Calculated properties

Ga2AuKTe4 (space group I-4) by LAK (remark: doubtful: it includes the strain energy of another functional's geometry) => excess enthalpy over a mechanical mixture of I-42d AuGaTe2 and I-42d KGaTe2 99.89 meV/atom